Computed values

Calculations on Sr3Ag7Sb4 (C2/m, No. 12) with r²SCAN yield a first-neighbor distance r(Ag–Sb) of 2.79 Å, a shortest Ag–Ag bond length of 2.89 Å and a first-neighbor distance r(Sr–Ag) of 3.31 Å.

With r²SCAN+rVV10, we obtain for V2SiTe4 (P21/c, No. 14) a first-neighbor distance r(Si–Te) of 2.65 Å and a first-neighbor distance r(V–Si) of 2.68 Å.

Calculations on Ba2Pt4SnAs3 (P-4m2, No. 115) with r²SCAN yield a first-neighbor distance r(Pt–As) of 2.59 Å, a first-neighbor distance r(Pt–Sn) of 2.66 Å and a first-neighbor distance r(Ba–Pt) of 3.40 Å.

Calculations on K2BiF8 (C2/m, No. 12) with r²SCAN yield a first-neighbor distance r(Bi–F) of 1.99 Å, a shortest F–F bond length of 1.99 Å and a first-neighbor distance r(K–F) of 2.57 Å.

Calculations on CsBiHg2S4 (I222, No. 23) with r²SCAN+rVV10 yield a first-neighbor distance r(Hg–S) of 2.35 Å, a first-neighbor distance r(Bi–S) of 2.72 Å and a first-neighbor distance r(Cs–S) of 3.54 Å.

Calculations on Ca3SmSb3 (Cc, No. 9) with r²SCAN+rVV10 yield a first-neighbor distance r(Sm–Sb) of 3.11 Å and a first-neighbor distance r(Ca–Sb) of 3.14 Å.

With r²SCAN, we obtain for Gd(CN2)Cl (P21/m, No. 11) a first-neighbor distance r(C–N) of 1.21 Å, a first-neighbor distance r(Gd–N) of 2.45 Å and a first-neighbor distance r(Gd–Cl) of 2.89 Å.

With r²SCAN, we obtain for Na3Li2RuO6 (C2/m) a first-neighbor distance r(Ru–O) of 1.88 Å, a first-neighbor distance r(Li–O) of 2.10 Å and a first-neighbor distance r(Na–O) of 2.26 Å.

With r²SCAN, we obtain for FeNi5Sb (P4/mmm, No. 123) a first-neighbor distance r(Fe–Ni) of 2.47 Å, a shortest Ni–Ni bond length of 2.47 Å and a first-neighbor distance r(Ni–Sb) of 2.57 Å.

With r²SCAN, we obtain for SrAg6In2 (P4/mmm) a first-neighbor distance r(Ag–In) of 2.77 Å, a shortest Ag–Ag bond length of 2.84 Å and a first-neighbor distance r(Sr–In) of 3.60 Å.

With r²SCAN+U, we obtain for MgCrTi(PO4)3 (R3c, No. 161) a first-neighbor distance r(P–O) of 1.50 Å, a first-neighbor distance r(Ti–O) of 1.87 Å, a first-neighbor distance r(Cr–O) of 1.92 Å and a first-neighbor distance r(Mg–O) of 2.13 Å.

With r²SCAN, we obtain for Y5Pt3 (P63/mcm, No. 193) a first-neighbor distance r(Y–Pt) of 2.92 Å.

Calculations on V2Pd9Cu (P4/mmm) with r²SCAN yield a first-neighbor distance r(V–Pd) of 2.66 Å, a first-neighbor distance r(Pd–Cu) of 2.72 Å and a shortest Pd–Pd bond length of 2.72 Å.

Calculations on Ba4AuS3 (Pmmm, No. 47) with r²SCAN+rVV10 yield a first-neighbor distance r(Ba–S) of 3.15 Å and a first-neighbor distance r(Ba–Au) of 3.21 Å.

Calculations on Sr2MgGa7 (P-4m2, No. 115) with r²SCAN yield a shortest Ga–Ga bond length of 2.52 Å, a first-neighbor distance r(Mg–Ga) of 2.70 Å and a first-neighbor distance r(Sr–Ga) of 3.34 Å.

Calculations on MgHfZn (P4/nmm, No. 129) with r²SCAN yield a first-neighbor distance r(Mg–Zn) of 2.80 Å and a first-neighbor distance r(Hf–Zn) of 2.88 Å.

Calculations on Sc3Co (Pnma, No. 62) with r²SCAN yield a first-neighbor distance r(Sc–Co) of 2.45 Å.

Calculations on AgBiTeO6 (P-31c, No. 163) with r²SCAN yield a first-neighbor distance r(Te–O) of 1.95 Å, a first-neighbor distance r(Bi–O) of 2.13 Å and a first-neighbor distance r(Ag–O) of 2.46 Å.

With r²SCAN+rVV10, we obtain for (C10H10N2I)(PF6) (C2/m, No. 12) a first-neighbor distance r(C–H) of 1.08 Å, a first-neighbor distance r(C–N) of 1.34 Å, a first-neighbor distance r(P–F) of 1.62 Å and a first-neighbor distance r(N–I) of 2.27 Å.

Calculations on MgTa2Ni9 (P4/mmm) with r²SCAN yield a first-neighbor distance r(Ta–Ni) of 2.49 Å, a shortest Ni–Ni bond length of 2.54 Å and a first-neighbor distance r(Mg–Ni) of 2.57 Å.

Calculations on Rb2NaFeO4 (C2) with r²SCAN+U yield a first-neighbor distance r(Fe–O) of 1.70 Å, a first-neighbor distance r(Na–O) of 2.25 Å and a first-neighbor distance r(Rb–O) of 2.78 Å.

With r²SCAN+rVV10, we obtain for CuUCl6 (Cm) a first-neighbor distance r(Cu–Cl) of 2.24 Å and a first-neighbor distance r(U–Cl) of 2.48 Å.

With r²SCAN+U, we obtain for AmMoO4 (C2/c, No. 15) a first-neighbor distance r(Mo–O) of 1.86 Å and a first-neighbor distance r(Am–O) of 2.38 Å.

Calculations on ScCo3Ru3P4 (P-6m2, No. 187) with r²SCAN yield a first-neighbor distance r(Co–P) of 2.20 Å, a first-neighbor distance r(Ru–P) of 2.28 Å and a first-neighbor distance r(Sc–P) of 2.77 Å.

Calculations on KGd2AgS4 (Cmcm, No. 63) with r²SCAN yield a first-neighbor distance r(Ag–S) of 2.50 Å, a first-neighbor distance r(Gd–S) of 2.77 Å and a first-neighbor distance r(K–S) of 3.10 Å.

With r²SCAN, we obtain for Ti4AlSb (C2/m, No. 12) a shortest Ti–Ti bond length of 2.78 Å, a first-neighbor distance r(Ti–Al) of 2.81 Å and a first-neighbor distance r(Ti–Sb) of 2.89 Å.

With r²SCAN, we obtain for WRuAl (Cmcm) a first-neighbor distance r(Ru–Al) of 2.62 Å and a shortest W–W bond length of 2.62 Å.

With r²SCAN+rVV10, we obtain for C2H6O2S (Cmcm, No. 63) a first-neighbor distance r(C–H) of 1.09 Å and a first-neighbor distance r(O–S) of 1.45 Å.

Calculations on K2CdPdF6 (Fm-3m, No. 225) with r²SCAN yield a first-neighbor distance r(Pd–F) of 2.15 Å, a first-neighbor distance r(Cd–F) of 2.19 Å and a first-neighbor distance r(K–F) of 3.07 Å.

With r²SCAN, we obtain for Ni7AlSn2As2 (I4/mmm, No. 139) a first-neighbor distance r(Ni–As) of 2.30 Å, a first-neighbor distance r(Ni–Al) of 2.50 Å and a first-neighbor distance r(Ni–Sn) of 2.57 Å.

Calculations on C10H4ClMnO4S (P-1, No. 2) with r²SCAN+rVV10 yield a first-neighbor distance r(H–C) of 1.08 Å, a first-neighbor distance r(C–O) of 1.14 Å, a shortest C–C bond length of 1.38 Å, a first-neighbor distance r(C–Cl) of 1.74 Å, a first-neighbor distance r(C–S) of 1.78 Å and a first-neighbor distance r(Mn–C) of 1.79 Å.

Calculations on Li3PuCl7 (Cm) with r²SCAN+rVV10 yield a first-neighbor distance r(Li–Cl) of 2.41 Å and a first-neighbor distance r(Pu–Cl) of 2.62 Å.